Simulation summary

r2SCAN+rVV10 gives a Zr atom (bonded to 4 Cl, and to 3 O of the surface) of intact adsorbed ZrCl4 on Al2O3 (amorphous, 7.2 surface OH per nm²) (coverage 0.90 per nm²) (remark: one small patch, and a learned potential made the glass; the surface is metastable, as it has a lower form; a bond of the surface opens) a shortest bond length Zr-Cl of 2.38 Å, a longest bond length Zr-Cl of 2.63 Å, a shortest bond length Zr-O (to the surface) of 2.23 Å, a longest bond length Zr-O (to the surface) of 2.38 Å and a height above the adsorbate-free surface's top heavy atom of 0.2 Å.

r2SCAN+rVV10 predicts that a Zr atom (bonded to 4 Cl, and to 2 O of the surface) of intact adsorbed ZrCl4 on hydroxylated monoclinic HfO2(-111) surface (2.3 terminal OH/nm², 2.3 bridging OH/nm²) (coverage 0.76 per nm²) (remark: at best metastable, as a reacted form is lower; a bond of the surface opens) has a shortest bond length Zr-Cl of 2.37 Å, a longest bond length Zr-Cl of 2.68 Å, a shortest bond length Zr-O (to the surface) of 1.98 Å, a longest bond length Zr-O (to the surface) of 2.23 Å and a height above the adsorbate-free surface's top heavy atom of 0.5 Å.